DFT results

wurtzite aluminium nitride, Ge–Ge defect pair (Ge_Al–Ge_Al), charge -1, spin 1/2, about Cs symmetry, nucleus: Al with 4 N at 1.82 to 1.90 Å, 4.42 Å from the atom with the most spin, mean of 2 alike / PBEsol on HSE06 geometries (remark: this charge is never the stable one) / ²⁷Al C_Q -3.89 MHz / spin-up minus spin-down electron count in the atom's Voronoi cell 0.002 electrons
α-aluminum(III) oxide, C–Ga defect pair (C_Al–Ga_Al), charge +2, spin 1/2, about C1 symmetry, nucleus: Al with 6 O at 1.83 to 1.97 Å, 1.86 Å from the atom with the most spin / HSE06 / ²⁷Al C_Q -2.18 MHz / electric field gradient asymmetry parameter 0.78 / spin-up minus spin-down electron count in the atom's Voronoi cell -0.008 electrons / l = 0 projected spin population in the atom's PAW sphere -0.003 electrons / net p-electron spin within the atom's projector augmented-wave sphere -0.005 electrons / N_d↑ − N_d↓ in the atom's PAW sphere -0.001 electrons